Crystal; Case; Theory; Remark; Ground-state Hf partial charge from intrinsic atomic orbitals [e]
La-doped HfO2/SiO2 on Si(001); "Hf atom (bonded to 6 O at 1.96 to 2.44 Å; 4.1 Å into the amorphous HfO2 from the SiO2/HfO2 interface nearest the channel's lower face) in a stack"; HSE06 hybrid DFT; one small model of the interface; 1.58